Formula & Symmetry & System & Functional & Remark & Result \\
\hline
AlGa₂NAs₂ & Imm2 & +0.75% axial strain in the [100] direction & SevenNet-l3i5 (machine-learned potential) & without LO-TO splitting & highest-frequency Γ mode without LO–TO splitting 458 cm^-1 \\
Ti2ZrRh & P4/mmm & - & DFT (LDA) & doubtful: it includes the strain energy of another functional's geometry & formation energy per atom -0.4 eV per atom \\
Ti₃Zn₂Ga & P4/mmm & under biaxial strain of +0.75% in the (001) plane & DFT (PBEsol) & - & calculated bandgap 0.0 eV \\
GdOH & P4/nmm & - & hybrid DFT (HSE06) & - & calculated bandgap 2.4 eV \\
CoPtCu₁₀ & C2/m & - & DFT (r2SCAN) & - & electronic density of states near the Fermi level (within about 0.4 eV) 0.339 states/eV per atom; spin polarization near the Fermi level -12.72 %; maximum phonon frequency at Γ (simulation cell) 258.8 cm^-1; maximum local spin moment 1.905 Bohr magnetons; enthalpy of mixing ΔH_mix from the Cmmm end members PtCu₅ and CoCu₅ 4.425 meV/atom \\
InGa₃Al₄P₈ & R3m & - & hybrid DFT (HSE06) & - & formation energy per atom -0.6 eV per atom \\
AlGaO₂Cl₂ & Pmm2 & - & SevenNet-l3i5+D3(BJ) (machine-learned potential) & - & cell volume per atom 15 Å3/atom \\
Zr₇TiN₄ & Imm2 & - & DFT (LDA) & doubtful: it includes the strain energy of another functional's geometry & formation energy per atom -1.5 eV per atom \\